First-principles data

Nb2CAs MAX phase, structure optimized with r2SCAN | PBEsol + Boltzmann transport with a constant mean free path (remark: the same calculation in r2SCAN missed its lab check) | effective carrier density derived from the magnitude of the averaged Hall coefficient at 295 K: 6.41 ×10²² cm⁻³ | 295 K Hall mobility per nm of MFP: 0.777 cm2/V·s
Nb4CoSi (space group P4/mcc), r2SCAN structure | PBEsol + Boltzmann transport with a constant mean free path (remark: the same calculation in r2SCAN missed its lab check) | effective carrier density derived from the magnitude of the averaged Hall coefficient at 295 K: 4.36 ×10²² cm⁻³ | 295 K Hall mobility per nm of MFP: 0.915 cm2/V·s
Li2Ca (space group No. 227), structure optimized with r2SCAN | r2SCAN + Boltzmann transport with a constant mean free path (remark: this method missed its lab check) | effective carrier density derived from the magnitude of the averaged Hall coefficient at 295 K: 4.49 ×10²² cm⁻³ | 295 K Hall mobility per nm of MFP: 1.25 cm2/V·s
KAu4Sn6 (space group No. 70), r²SCAN geometry, a < b < c setting | PBEsol + Boltzmann transport with a constant mean free path (remark: the same calculation in r2SCAN missed its lab check; so anisotropic that a polycrystal's value can lie far from the mean) | effective carrier density derived from the magnitude of the averaged Hall coefficient at 295 K: 1.13 ×10²² cm⁻³ | 295 K Hall mobility per nm of MFP: 2.10 cm2/V·s
Li2CuSn2 (space group I41/amd), r2SCAN structure | r2SCAN + SOC + Boltzmann transport with a constant mean free path (remark: the same calculation in r2SCAN missed its lab check) | effective carrier density derived from the magnitude of the averaged Hall coefficient at 295 K: 1.26 ×10²² cm⁻³ | 295 K Hall mobility per nm of MFP: 2.79 cm2/V·s
Zr5Sn3C (space group No. 193), structure optimized with r2SCAN | LAK + Boltzmann transport with a constant mean free path (remark: the same calculation in r2SCAN missed its lab check; so anisotropic that a polycrystal's value can lie far from the mean) | effective carrier density derived from the magnitude of the averaged Hall coefficient at 295 K: 1.57 ×10²² cm⁻³ | 295 K Hall mobility per nm of MFP: 1.78 cm2/V·s
Nb5Pt3O (space group No. 193), structure optimized with r2SCAN | PBEsol + Boltzmann transport with a constant mean free path (remark: the same calculation in r2SCAN missed its lab check; the mean Hall coefficient's sign depends on the scattering that is assumed; may not be converged; so anisotropic that a polycrystal's value can lie far from the mean) | effective carrier density derived from the magnitude of the averaged Hall coefficient at 295 K: 1.02 ×10²² cm⁻³ | 295 K Hall mobility per nm of MFP: 3.36 cm2/V·s
BaSn5 (space group No. 191), structure optimized with r2SCAN | PBEsol + Boltzmann transport with a constant mean free path (remark: the same calculation in r2SCAN missed its lab check; so anisotropic that a polycrystal's value can lie far from the mean) | effective carrier density derived from the magnitude of the averaged Hall coefficient at 295 K: 8.20 ×10²² cm⁻³ | 295 K Hall mobility per nm of MFP: 0.584 cm2/V·s
Zr2Ni2In (space group No. 127), structure optimized with r2SCAN | LAK + Boltzmann transport with a constant mean free path (remark: the same calculation in r2SCAN missed its lab check; so anisotropic that a polycrystal's value can lie far from the mean) | effective carrier density derived from the magnitude of the averaged Hall coefficient at 295 K: 1.58 ×10²² cm⁻³ | 295 K Hall mobility per nm of MFP: 2.54 cm2/V·s
Ca5Au4 (space group No. 14), relaxed using the r2SCAN functional, c the shortest axis and b the longest | r2SCAN + Boltzmann transport with a constant mean free path (remark: this method missed its lab check; the bands' parts of the mean Hall coefficient nearly cancel, so unequal scattering could change even its sign) | effective carrier density derived from the magnitude of the averaged Hall coefficient at 295 K: 2.80 ×10²² cm⁻³ | 295 K Hall mobility per nm of MFP: 0.863 cm2/V·s
Heusler ScPd2In (space group Fm-3m), r2SCAN structure | r2SCAN + SOC + Boltzmann transport with a constant mean free path (remark: the same calculation in r2SCAN missed its lab check; the lattice has imaginary phonons at 295 K in one or more functionals) | effective carrier density derived from the magnitude of the averaged Hall coefficient at 295 K: 6.35 ×10²² cm⁻³ | 295 K Hall mobility per nm of MFP: 0.983 cm2/V·s
Sc2Ni2In (space group No. 127), structure optimized with r2SCAN | r2SCAN + SOC + Boltzmann transport with a constant mean free path (remark: the same calculation in r2SCAN missed its lab check; so anisotropic that a polycrystal's value can lie far from the mean) | effective carrier density derived from the magnitude of the averaged Hall coefficient at 295 K: 1.73 ×10²² cm⁻³ | 295 K Hall mobility per nm of MFP: 1.97 cm2/V·s
NbNiAs (space group No. 62), geometry optimized at the r²SCAN level, axis convention b < a < c | r2SCAN + Boltzmann transport with a constant mean free path (remark: this method missed its lab check; the bands' parts of the mean Hall coefficient nearly cancel, so unequal scattering could change even its sign) | effective carrier density derived from the magnitude of the averaged Hall coefficient at 295 K: 0.385 ×10²² cm⁻³ | 295 K Hall mobility per nm of MFP: 3.39 cm2/V·s
PdBi (space group P63/mmc), r2SCAN structure | HSE06 + Boltzmann transport with a constant mean free path (remark: the same calculation in r2SCAN missed its lab check) | effective carrier density derived from the magnitude of the averaged Hall coefficient at 295 K: 4.59 ×10²² cm⁻³ | 295 K Hall mobility per nm of MFP: 1.31 cm2/V·s
CaRhSn2 (space group No. 63), geometry optimized at the r²SCAN level, axis convention a < c < b | r2SCAN + SOC + Boltzmann transport with a constant mean free path (remark: the same calculation in r2SCAN missed its lab check) | effective carrier density derived from the magnitude of the averaged Hall coefficient at 295 K: 2.36 ×10²² cm⁻³ | 295 K Hall mobility per nm of MFP: 1.37 cm2/V·s
Cs4Au7Sn2 (space group R-3m), r2SCAN structure | r2SCAN + SOC + Boltzmann transport with a constant mean free path (remark: the same calculation in r2SCAN missed its lab check) | effective carrier density derived from the magnitude of the averaged Hall coefficient at 295 K: 0.461 ×10²² cm⁻³ | 295 K Hall mobility per nm of MFP: 2.54 cm2/V·s